Relaxed structures from a DFT study of interstitial H near the interface of Al2SiO5 on GaN(0001)

They can include metastable forms and reference structures, such as a clean host or a free molecule. Learned potentials proposed many of the starting structures, and made any amorphous part.

A periodic cell (Al30Ga75H5N75O76Si15, charge -1), relaxed in r2SCAN:
276
Lattice="11.4785 0 0 -0.4415 11.47 0 0.5053 -0.5656 23.5528" pbc="T T T"
N 3.589 0.927 0.018
N 7.238 8.607 0.028
N 0.995 10.137 0.026
N 0.469 1.665 0.05
N 2.696 3.965 0.073
N 8.075 5.552 0.065
N 10.28 7.846 0.05
N 9.382 10.874 0.066
Ga 8.46 0.724 0.506
Ga 5.387 1.497 0.493
Ga 3.64 7.535 0.533
Ga 7.571 3.735 0.552
Ga 4.507 4.517 0.577
Ga 1.415 5.293 0.625
Ga 9.876 6.002 0.603
Ga 6.699 6.828 0.618
Ga 0.584 8.331 0.646
Ga 5.849 9.832 0.558
Ga 2.82 10.556 0.582
Ga 2.243 2.195 0.684
Ga 10.689 3.003 0.652
Ga 8.934 9.083 0.714
Ga -0.331 11.38 0.711
N 8.475 0.686 2.482
N 5.405 1.446 2.465
N 7.601 3.739 2.512
N 4.511 4.495 2.541
N 3.619 7.559 2.517
N 5.85 9.881 2.516
N 2.76 10.621 2.537
N 2.29 2.196 2.602
N 10.694 2.977 2.593
N 1.427 5.292 2.568
N 9.828 6.031 2.554
N 6.728 6.811 2.57
N 0.56 8.33 2.572
N 8.944 9.103 2.625
N -0.345 11.379 2.622
Ga 6.717 0.183 3.174
Ga 3.649 0.932 3.181
Ga 8.914 2.466 3.181
Ga 5.835 3.228 3.163
Ga 2.75 3.999 3.198
Ga 11.147 4.766 3.221
Ga 8.048 5.525 3.182
Ga 4.95 6.286 3.166
Ga 1.886 7.059 3.222
Ga 10.267 7.812 3.216
Ga 7.155 8.595 3.209
Ga 4.082 9.34 3.168
Ga 1.006 10.114 3.225
Ga 9.358 10.894 3.233
Ga 0.532 1.694 3.258
N 6.725 0.176 5.132
N 3.641 0.953 5.122
N 8.931 2.458 5.133
N 5.841 3.231 5.116
N 8.05 5.52 5.134
N 4.955 6.284 5.114
N 10.247 7.819 5.146
N 4.075 9.35 5.117
N 0.544 1.684 5.2
N 2.743 3.996 5.151
N 11.151 4.756 5.162
N 1.872 7.06 5.153
N 7.152 8.595 5.155
N 0.994 10.117 5.158
N 9.377 10.886 5.175
Ga 8.491 0.681 5.803
Ga 5.398 1.455 5.777
Ga 2.317 2.213 5.814
Ga 10.698 2.971 5.799
Ga 7.603 3.734 5.769
Ga 4.514 4.51 5.772
Ga 1.439 5.286 5.817
Ga 9.82 6.033 5.779
Ga 6.71 6.798 5.77
Ga 3.647 7.566 5.783
Ga 0.54 8.332 5.793
Ga 8.922 9.095 5.8
Ga 5.816 9.861 5.812
Ga 2.765 10.637 5.786
Ga 11.595 -0.11 5.862
N 8.508 0.675 7.75
N 5.404 1.472 7.721
N 10.709 2.966 7.746
N 7.609 3.728 7.72
N 4.51 4.503 7.722
N 9.824 6.018 7.719
N 6.714 6.792 7.718
N 3.675 7.533 7.702
N 0.486 8.317 7.696
N 2.782 10.702 7.698
N 11.61 -0.138 7.824
N 2.305 2.225 7.78
N 1.444 5.306 7.759
N 8.91 9.092 7.751
N 5.792 9.859 7.759
Ga 6.714 0.179 8.344
Ga 8.054 5.528 8.31
Ga 3.651 0.946 8.391
Ga 0.536 1.666 8.401
Ga 8.944 2.465 8.374
Ga 5.831 3.247 8.361
Ga 2.747 4.025 8.394
Ga 11.17 4.761 8.361
Ga 4.948 6.277 8.388
Ga 1.895 7.154 8.427
Ga 10.255 7.814 8.352
Ga 7.132 8.588 8.365
Ga 9.378 10.856 8.433
Ga 3.959 9.316 8.471
Ga 1.103 10.03 8.511
H 2.253 8.907 9.147
N 8.08 5.549 10.239
N 6.717 0.231 10.269
N 8.947 2.491 10.338
N 5.818 3.262 10.311
N 11.166 4.748 10.318
N 10.328 7.815 10.303
N 7.164 8.567 10.309
N 3.642 0.902 10.374
N 0.498 1.694 10.371
N 2.747 3.983 10.367
N 4.943 6.255 10.354
N 1.896 7 10.381
N 4.126 9.303 10.447
N 9.307 10.861 10.419
N 0.952 10.201 10.607
Ga 7.6 3.796 10.849
Ga 5.4 1.459 10.932
Ga 2.29 2.183 10.883
Ga 9.841 6.045 10.852
Ga 6.719 6.781 10.88
Ga 5.875 9.888 10.917
Ga 8.438 0.715 10.964
Ga 10.696 3.004 10.976
Ga 4.5 4.505 11.036
Ga 1.436 5.266 10.981
Ga 0.614 8.325 10.963
Ga 8.93 9.016 11.008
Ga 11.476 -0.057 11.086
Ga 3.647 7.52 11.125
Ga 2.82 10.576 11.136
H 9.034 8.664 12.495
O 6.051 10.393 12.62
O 7.565 3.845 12.702
O 9.791 5.687 12.709
O 6.838 6.421 12.674
O 8.342 1.106 12.84
O 5.444 1.825 12.799
O 2.23 2.091 12.756
O 0.985 8.146 12.801
O 11.067 0.397 12.939
O 11.089 3.166 12.897
O 4.158 4.172 12.916
O 1.193 5.434 12.893
O 3.591 7.07 12.916
O 3.337 10.481 12.914
Al 7.098 2.276 13.403
Al 0.609 1.793 13.522
Al 11.135 4.84 13.494
Al 8.184 5.444 13.5
Al 3.86 2.258 13.604
Al 2.141 6.684 13.78
Al 9.495 0.214 13.899
O 8.15 10.113 14.04
Si 6.461 10.102 14.108
Si 0.565 8.829 14.21
Al 6.342 7.063 14.27
Si 4.27 4.79 14.442
O 1.338 10.224 14.446
Si 2.875 10.826 14.396
O 10.506 8.884 14.502
O 8.12 7.054 14.618
O 5.938 8.672 14.624
O 3.452 0.927 14.683
O 5.557 5.619 14.849
O 8.734 4.496 14.886
Al 8.839 8.645 14.855
O 7.094 2.417 15.077
O 4.087 3.275 15.137
O 2.945 5.53 15.109
O 1.17 7.56 15.123
O 6.478 -0.265 15.179
O 0.778 1.739 15.2
O 11.18 5.262 15.276
O 9.715 0.773 15.486
O 3.549 10.299 15.861
Si 9.747 4.774 16.033
Al 0.097 6.765 16.443
O 8.63 9.232 16.437
Al 1.048 0.824 16.575
Si 6.655 2.451 16.57
Al 5.603 -0.358 16.658
Al 3.607 2.406 16.73
O 5.289 1.534 16.842
O 10.094 3.381 16.855
O 0.747 10.578 16.88
Al 9.479 1.404 17.022
O 1.767 3.522 16.955
Al 2.777 5.056 16.957
O 9.681 6.125 16.967
O 6.597 3.903 17.22
O 2.669 0.988 17.317
O 1.457 6.182 17.433
O 11.153 8.146 17.435
Al 2.649 10.652 17.407
O 7.753 1.611 17.52
Al 11.711 3.253 17.691
O 3.994 3.89 17.749
O 3.885 6.625 17.693
O 6.705 6.795 17.737
Si 8.139 9.711 17.842
O 6.524 10.136 17.764
O 11.3 1.402 17.884
Si 0.382 9.431 17.985
O 9.35 -0.269 18.247
Al 8.425 6.745 18.235
O 2.019 9.068 18.206
O 4.204 10.823 18.229
Si 5.314 6.907 18.524
Al 2.404 7.332 18.452
Al 5.547 4.083 18.592
O 8.429 8.454 18.839
O 11.312 4.108 19.153
Al 5.437 10.071 19.221
O 11.232 10.21 19.216
Al 10.738 0.165 19.253
O 8.817 5.309 19.273
O 4.957 8.312 19.28
Al 7.536 1.73 19.378
O 9.164 2.54 19.408
O 5.374 5.588 19.547
O 6.197 2.82 19.633
Si 9.753 4.084 19.65
O 7.084 0.087 19.966
O 2.062 6.965 20.057
O 10.677 0.906 20.907
O 5.353 10.025 21.082
O 1.742 -0.373 21.289
O 7.674 1.984 21.33
O 1.417 2.564 21.292
O 10.114 3.8 21.278
O 2.326 4.724 21.295
O 9.387 7.307 21.283
O 6.358 7.495 21.33
O 2.931 9.051 21.348
O 8.043 9.861 21.333
O 4.61 2.616 21.405
O 0.236 8.641 21.439
Si 6.243 2.937 21.508
O 6.703 4.479 21.488
Al 5.674 5.874 21.502
O 0.26 6.012 21.453
Si 2.429 6.351 21.493
O 4.057 6.679 21.493
Al 4.609 8.437 21.519
Si 6.757 10.806 21.477
Al 9.437 2.136 21.555
Al 0.456 4.228 21.558
Al 7.931 8.142 21.682
Al 0.831 0.99 21.752
Al 3.049 3.204 21.783
Si 10.87 7.311 21.847
Si 1.52 9.591 21.806
H 4.046 0.365 22.55
H 8.538 4.996 22.598
H 9.886 10.235 22.6
N 7.182 -0.338 23.247
N 9.467 1.932 23.438
N 6.317 2.693 23.406
N 2.313 6.521 23.356
N 11.692 4.164 23.499
N 5.477 5.716 23.517
N 4.631 8.737 23.481

A periodic cell (Al30Ga75H5N75O76Si15, charge -1), relaxed in r2SCAN:
276
Lattice="11.4785 0 0 -0.4415 11.47 0 0.5053 -0.5656 23.5528" pbc="T T T"
N 3.595 0.923 0.018
N 0.477 1.662 0.049
N 7.243 8.608 0.025
N 1.001 10.134 0.028
N 2.702 3.964 0.078
N 8.082 5.551 0.064
N 10.288 7.844 0.05
N 9.388 10.871 0.063
Ga 8.464 0.722 0.494
Ga 5.392 1.497 0.492
Ga 7.579 3.734 0.546
Ga 3.645 7.534 0.53
Ga 10.696 3.001 0.643
Ga 4.516 4.517 0.575
Ga 1.421 5.294 0.621
Ga 9.883 6.002 0.601
Ga 6.704 6.828 0.614
Ga 0.59 8.329 0.647
Ga 5.854 9.831 0.554
Ga 2.826 10.553 0.582
Ga 2.252 2.191 0.681
Ga 8.941 9.079 0.71
Ga -0.324 11.378 0.709
N 8.481 0.685 2.471
N 5.409 1.444 2.469
N 7.609 3.738 2.509
N 4.523 4.496 2.543
N 3.628 7.558 2.521
N 5.859 9.879 2.518
N 2.769 10.615 2.541
N 2.304 2.189 2.602
N 10.7 2.976 2.584
N 1.437 5.291 2.568
N 9.836 6.035 2.556
N 6.735 6.809 2.57
N 0.572 8.328 2.576
N 8.957 9.098 2.623
N -0.335 11.375 2.623
Ga 6.727 0.184 3.169
Ga 3.657 0.922 3.19
Ga 0.541 1.697 3.245
Ga 8.921 2.463 3.173
Ga 5.844 3.225 3.163
Ga 2.763 3.994 3.19
Ga 11.153 4.764 3.211
Ga 8.056 5.524 3.178
Ga 4.959 6.287 3.168
Ga 1.897 7.057 3.224
Ga 10.282 7.813 3.224
Ga 7.168 8.592 3.204
Ga 4.092 9.337 3.172
Ga 1.016 10.111 3.229
Ga 9.361 10.894 3.22
N 6.737 0.179 5.127
N 3.649 0.928 5.141
N 8.937 2.457 5.124
N 5.849 3.225 5.118
N 2.76 3.985 5.142
N 8.061 5.52 5.132
N 4.964 6.288 5.123
N 4.09 9.347 5.129
N 0.555 1.693 5.183
N 11.157 4.756 5.15
N 1.887 7.054 5.162
N 10.277 7.824 5.163
N 7.175 8.592 5.152
N 1.004 10.114 5.169
N 9.38 10.887 5.159
Ga 11.589 -0.094 5.827
Ga 8.502 0.683 5.804
Ga 5.407 1.449 5.785
Ga 2.329 2.204 5.809
Ga 10.702 2.972 5.788
Ga 7.614 3.732 5.769
Ga 4.527 4.508 5.77
Ga 1.448 5.265 5.792
Ga 9.831 6.032 5.777
Ga 6.726 6.799 5.77
Ga 3.659 7.565 5.793
Ga 0.569 8.33 5.813
Ga 8.943 9.1 5.803
Ga 5.845 9.864 5.793
Ga 2.773 10.616 5.812
N 8.523 0.677 7.748
N 5.398 1.453 7.729
N 10.71 2.972 7.727
N 7.619 3.728 7.718
N 4.524 4.512 7.716
N 1.453 5.263 7.732
N 9.844 6.03 7.714
N 6.725 6.799 7.716
N 3.661 7.561 7.734
N 0.579 8.33 7.749
N 5.844 9.866 7.741
N 11.592 -0.1 7.772
N 2.328 2.2 7.766
N 8.955 9.099 7.751
N 2.769 10.612 7.761
Ga 8.067 5.53 8.316
Ga 6.741 0.192 8.359
Ga 3.648 0.913 8.423
Ga 0.544 1.689 8.399
Ga 8.955 2.465 8.384
Ga 5.837 3.243 8.364
Ga 2.774 3.997 8.393
Ga 11.168 4.751 8.36
Ga 4.963 6.283 8.402
Ga 1.905 7.047 8.385
Ga 10.288 7.816 8.367
Ga 7.18 8.585 8.371
Ga 4.081 9.33 8.433
Ga 1.007 10.112 8.445
Ga 9.395 10.871 8.468
N 8.086 5.546 10.241
N 6.743 0.224 10.28
N 0.528 1.714 10.33
N 8.96 2.487 10.341
N 5.83 3.262 10.305
N 2.778 4.008 10.347
N 11.182 4.752 10.305
N 1.92 7.029 10.315
N 10.313 7.797 10.302
N 7.174 8.58 10.306
N 3.643 0.91 10.392
N 4.964 6.271 10.355
N 4.077 9.309 10.376
N 1.009 10.088 10.387
N 9.395 10.873 10.435
Ga 5.412 1.456 10.931
Ga 2.298 2.212 10.925
Ga 7.613 3.788 10.854
Ga 9.847 6.029 10.865
Ga 6.74 6.793 10.896
Ga 0.599 8.297 10.917
Ga 5.851 9.883 10.895
Ga 8.491 0.7 10.994
Ga 10.72 2.99 10.974
Ga 4.526 4.518 11.042
Ga 1.457 5.279 10.955
Ga 8.951 9.048 11.019
Ga 3.654 7.535 11.108
Ga 2.769 10.59 11.144
Ga 11.655 -0.055 11.19
H 1.521 0.259 12.278
H 9.03 8.665 12.499
O 5.999 10.294 12.617
O 7.555 3.856 12.702
O 9.804 5.646 12.714
O 6.845 6.432 12.69
O 0.943 8.181 12.746
O 8.229 1.091 12.845
O 5.418 1.839 12.782
O 2.255 2.398 12.778
O 11.115 3.117 12.859
O 4.253 4.23 12.921
O 1.194 5.455 12.854
O 3.572 7.088 12.887
O 3.324 10.322 12.893
O 10.844 0.408 12.953
Al 0.661 1.648 13.414
Al 7.051 2.299 13.402
Al 11.168 4.779 13.47
Al 8.193 5.441 13.509
Al 3.85 2.295 13.593
Al 2.155 6.661 13.774
Al 9.384 0.243 13.941
Si 6.419 10.072 14.115
O 8.102 10.1 14.058
Si 0.542 8.809 14.181
Al 6.358 7.062 14.299
Si 2.857 10.784 14.346
Si 4.305 4.795 14.456
O 10.494 8.847 14.519
O 1.326 10.184 14.467
O 3.427 0.891 14.551
O 8.131 7.056 14.632
O 5.917 8.653 14.684
O 8.703 4.488 14.904
O 5.575 5.629 14.897
Al 8.828 8.656 14.872
O 0.764 1.661 15.116
O 7.046 2.43 15.076
O 4.086 3.276 15.14
O 2.962 5.533 15.098
O 1.156 7.527 15.077
O 6.439 -0.262 15.155
O 11.182 5.226 15.254
O 9.631 0.773 15.533
O 3.533 10.31 15.839
Si 9.75 4.761 16.019
Al 0.087 6.755 16.417
Al 1.018 0.797 16.519
O 8.643 9.239 16.46
Al 5.57 -0.35 16.637
Si 6.62 2.455 16.572
Al 3.569 2.427 16.741
O 5.253 1.538 16.838
O 10.094 3.377 16.86
O 1.771 3.509 16.916
Al 2.775 5.06 16.939
O 9.697 6.12 16.948
O 0.729 10.564 16.883
Al 9.454 1.431 17.056
O 6.566 3.907 17.223
O 2.646 0.982 17.262
O 1.455 6.177 17.411
O 11.158 8.125 17.434
Al 2.626 10.648 17.377
O 7.717 1.621 17.528
Al 0.243 3.237 17.674
O 3.887 6.628 17.686
O 6.709 6.796 17.741
O 3.97 3.898 17.768
O 6.516 10.141 17.767
O 11.304 1.394 17.868
Si 8.131 9.719 17.857
Si 0.374 9.416 17.984
Al 8.435 6.75 18.222
O 2.014 9.062 18.199
O 4.181 10.819 18.213
O 9.33 -0.257 18.28
Al 2.398 7.327 18.437
Si 5.314 6.911 18.52
Al 5.53 4.088 18.599
O 8.423 8.454 18.85
O 11.332 4.093 19.141
Al 10.746 0.162 19.244
Al 5.417 10.077 19.21
O 11.222 10.194 19.218
O 8.839 5.311 19.259
O 4.954 8.312 19.285
Al 7.53 1.735 19.377
O 9.17 2.536 19.383
O 5.371 5.594 19.549
O 6.195 2.831 19.642
Si 9.769 4.079 19.629
O 7.062 0.1 19.973
O 2.067 6.955 20.045
O 10.688 0.908 20.901
O 5.343 10.026 21.079
O 1.749 -0.377 21.288
O 7.686 1.997 21.324
O 1.427 2.562 21.294
O 10.124 3.796 21.261
O 2.33 4.723 21.299
O 9.39 7.305 21.287
O 6.358 7.497 21.333
O 2.93 9.036 21.35
O 8.037 9.865 21.33
O 4.616 2.616 21.413
O 0.239 8.639 21.441
Al 9.447 2.135 21.547
Si 6.249 2.942 21.503
O 6.708 4.485 21.494
Al 5.676 5.876 21.497
O 0.268 6.011 21.451
Si 2.43 6.351 21.486
O 4.058 6.677 21.497
Al 4.613 8.433 21.509
Si 6.747 10.806 21.471
Al 0.463 4.226 21.551
Al 0.839 0.987 21.748
Al 7.934 8.146 21.672
Al 3.055 3.204 21.786
Si 10.875 7.309 21.846
Si 1.523 9.586 21.805
H 4.054 0.36 22.551
H 8.546 4.997 22.597
H 9.896 10.23 22.597
N 7.182 -0.338 23.245
N 9.474 1.93 23.432
N 6.324 2.692 23.407
N 2.317 6.52 23.357
N 11.697 4.164 23.496
N 5.481 5.716 23.519
N 4.636 8.736 23.48

A periodic cell (Al30Ga75H5N75O76Si15, charge -1), relaxed in r2SCAN:
276
Lattice="11.4785 0 0 -0.4415 11.47 0 0.5053 -0.5656 23.5528" pbc="T T T"
N 3.585 0.922 0.016
N 7.238 8.602 0.029
N 0.992 10.132 0.029
N 0.467 1.662 0.053
N 2.694 3.962 0.079
N 8.077 5.549 0.065
N 10.282 7.842 0.051
N 9.381 10.87 0.061
Ga 8.46 0.723 0.495
Ga 5.383 1.494 0.49
Ga 7.573 3.731 0.547
Ga 3.639 7.531 0.536
Ga 4.505 4.516 0.58
Ga 1.417 5.292 0.635
Ga 9.876 6.001 0.61
Ga 6.696 6.821 0.616
Ga 0.585 8.326 0.65
Ga 5.848 9.828 0.555
Ga 2.817 10.552 0.584
Ga 2.243 2.191 0.686
Ga 10.687 3 0.653
Ga 8.938 9.079 0.712
Ga -0.334 11.378 0.712
N 8.473 0.686 2.468
N 5.396 1.446 2.462
N 7.603 3.736 2.507
N 4.507 4.499 2.544
N 3.616 7.556 2.521
N 5.849 9.876 2.512
N 2.754 10.614 2.538
N 2.29 2.191 2.604
N 10.691 2.975 2.594
N 1.429 5.291 2.582
N 9.828 6.034 2.563
N 6.723 6.801 2.566
N 0.563 8.323 2.576
N 8.953 9.097 2.623
N -0.35 11.378 2.624
Ga 6.715 0.185 3.158
Ga 3.644 0.922 3.188
Ga 8.911 2.461 3.181
Ga 5.834 3.232 3.155
Ga 2.752 3.991 3.205
Ga 11.144 4.763 3.223
Ga 8.047 5.521 3.182
Ga 4.945 6.288 3.176
Ga 1.888 7.059 3.24
Ga 10.276 7.811 3.23
Ga 7.162 8.585 3.19
Ga 4.079 9.337 3.168
Ga 0.996 10.109 3.223
Ga 9.347 10.895 3.228
Ga 0.532 1.696 3.259
N 6.719 0.182 5.105
N 3.632 0.928 5.132
N 8.925 2.454 5.134
N 5.838 3.245 5.1
N 8.053 5.519 5.134
N 4.945 6.297 5.13
N 7.172 8.578 5.127
N 4.071 9.352 5.117
N 0.545 1.69 5.2
N 2.746 3.98 5.159
N 11.149 4.753 5.164
N 1.877 7.06 5.181
N 10.271 7.82 5.171
N 0.965 10.111 5.155
N 9.355 10.889 5.168
Ga 11.567 -0.096 5.835
Ga 8.465 0.681 5.817
Ga 5.395 1.464 5.757
Ga 2.326 2.193 5.842
Ga 10.691 2.968 5.799
Ga 7.6 3.733 5.768
Ga 4.513 4.514 5.777
Ga 1.44 5.268 5.807
Ga 9.82 6.031 5.782
Ga 6.712 6.797 5.767
Ga 3.65 7.585 5.82
Ga 0.557 8.336 5.829
Ga 8.927 9.093 5.795
Ga 5.842 9.856 5.758
Ga 2.736 10.613 5.79
N 5.398 1.529 7.668
N 10.7 2.967 7.747
N 7.614 3.737 7.719
N 4.501 4.535 7.726
N 9.835 6.03 7.723
N 6.713 6.781 7.714
N 8.947 9.084 7.746
N 5.888 9.818 7.669
N 2.65 10.592 7.706
N 11.538 -0.095 7.797
N 8.456 0.676 7.761
N 2.334 2.174 7.804
N 1.446 5.274 7.752
N 3.657 7.611 7.76
N 0.56 8.337 7.78
Ga 5.824 3.264 8.349
Ga 8.056 5.528 8.311
Ga 7.167 8.567 8.344
Ga 6.612 0.163 8.381
Ga 0.544 1.687 8.399
Ga 8.928 2.454 8.375
Ga 2.761 3.983 8.394
Ga 11.159 4.753 8.36
Ga 4.936 6.309 8.401
Ga 1.913 7.07 8.396
Ga 10.277 7.815 8.37
Ga 9.321 10.871 8.428
Ga 3.728 0.822 8.456
Ga 4.093 9.453 8.457
Ga 0.961 10.129 8.455
H 4.498 11.107 9.073
N 8.07 5.55 10.241
N 6.761 0.245 10.325
N 8.951 2.501 10.341
N 5.811 3.257 10.306
N 11.165 4.758 10.315
N 1.895 7.052 10.335
N 10.307 7.815 10.312
N 7.142 8.574 10.291
N 0.496 1.696 10.372
N 2.735 4.013 10.368
N 4.939 6.251 10.364
N 4.061 9.252 10.44
N 9.321 10.856 10.416
N 3.602 0.95 10.458
N 0.984 10.169 10.488
Ga 7.59 3.793 10.848
Ga 5.4 1.453 10.946
Ga 2.271 2.224 10.913
Ga 9.827 6.042 10.855
Ga 6.712 6.787 10.885
Ga 0.589 8.326 10.947
Ga 5.834 9.895 10.896
Ga 8.467 0.725 10.982
Ga 10.695 3.01 10.976
Ga 4.501 4.499 11.034
Ga 1.43 5.305 10.957
Ga 8.902 9.02 11.006
Ga 11.497 -0.067 11.05
Ga 3.642 7.506 11.139
Ga 2.831 10.593 11.123
H 8.995 8.649 12.489
O 6.003 10.3 12.626
O 7.561 3.838 12.702
O 9.784 5.684 12.708
O 6.832 6.423 12.68
O 5.453 1.819 12.817
O 2.211 2.131 12.787
O 0.97 8.186 12.77
O 11.089 0.371 12.919
O 8.36 1.097 12.86
O 11.078 3.161 12.898
O 4.161 4.164 12.916
O 1.175 5.458 12.869
O 3.575 7.049 12.923
O 3.297 10.454 12.908
Al 7.109 2.267 13.413
Al 0.599 1.789 13.528
Al 11.129 4.837 13.486
Al 8.179 5.436 13.499
Al 3.86 2.25 13.604
Al 2.14 6.659 13.797
Al 9.508 0.183 13.897
O 8.135 10.097 14.033
Si 6.447 10.076 14.114
Si 0.551 8.829 14.194
Al 6.344 7.052 14.286
Si 4.271 4.777 14.442
Si 2.861 10.813 14.394
O 10.491 8.887 14.486
O 1.323 10.218 14.464
O 8.123 7.038 14.623
O 3.445 0.914 14.673
O 5.948 8.654 14.679
O 8.734 4.487 14.881
O 5.553 5.608 14.856
Al 8.83 8.634 14.853
O 7.115 2.405 15.087
O 4.09 3.263 15.139
O 2.939 5.512 15.109
O 1.149 7.546 15.098
O 6.467 -0.271 15.166
O 0.76 1.732 15.207
O 11.182 5.247 15.27
O 9.726 0.735 15.486
O 3.543 10.289 15.857
Si 9.749 4.758 16.028
Al 0.091 6.753 16.439
O 8.633 9.222 16.435
Al 1.048 0.816 16.578
Si 6.663 2.442 16.576
Al 5.601 -0.368 16.651
Al 3.613 2.397 16.733
O 5.295 1.524 16.841
O 10.091 3.364 16.848
O 0.748 10.574 16.891
Al 9.481 1.379 17.016
O 1.764 3.514 16.957
Al 2.774 5.043 16.96
O 9.687 6.111 16.963
O 6.598 3.894 17.224
O 2.673 0.98 17.312
O 1.457 6.179 17.424
O 11.152 8.14 17.424
Al 2.647 10.643 17.405
O 7.761 1.605 17.527
Al 11.706 3.241 17.686
O 3.886 6.613 17.69
O 6.706 6.784 17.732
O 3.994 3.88 17.751
Si 8.139 9.701 17.839
O 6.526 10.13 17.759
O 11.299 1.391 17.888
Si 0.381 9.419 17.987
O 9.353 -0.28 18.245
Al 8.425 6.736 18.23
O 2.019 9.058 18.205
O 4.204 10.813 18.224
Al 2.406 7.323 18.449
Si 5.315 6.898 18.519
Al 5.547 4.076 18.594
O 8.429 8.444 18.837
O 11.308 4.106 19.141
Al 5.438 10.063 19.216
O 11.228 10.193 19.221
Al 10.739 0.152 19.255
O 8.816 5.306 19.274
O 4.959 8.304 19.272
Al 7.535 1.726 19.383
O 9.162 2.539 19.429
O 5.374 5.582 19.545
O 6.193 2.812 19.635
Si 9.756 4.085 19.651
O 7.085 0.08 19.964
O 2.062 6.956 20.053
O 10.677 0.899 20.905
O 5.351 10.018 21.078
O 1.74 -0.377 21.291
O 7.668 1.976 21.335
O 1.414 2.562 21.299
O 10.122 3.804 21.279
O 2.326 4.72 21.3
O 9.388 7.3 21.285
O 6.356 7.49 21.331
O 2.928 9.044 21.349
O 8.042 9.853 21.332
O 4.608 2.612 21.409
O 0.235 8.636 21.44
Al 9.436 2.137 21.542
Si 6.241 2.932 21.512
O 6.702 4.475 21.488
Al 5.671 5.869 21.501
O 0.267 6.01 21.457
Si 2.425 6.347 21.493
O 4.054 6.676 21.492
Al 4.607 8.432 21.522
Si 6.755 10.799 21.474
Al 0.459 4.226 21.573
Al 7.931 8.135 21.683
Al 0.829 0.986 21.755
Al 3.047 3.2 21.789
Si 10.871 7.307 21.849
Si 1.518 9.586 21.808
H 4.039 0.359 22.549
H 8.545 4.996 22.598
H 9.888 10.229 22.595
N 7.179 -0.342 23.243
N 9.468 1.931 23.429
N 6.314 2.691 23.409
N 2.314 6.517 23.36
N 11.693 4.164 23.51
N 5.474 5.713 23.516
N 4.629 8.733 23.482
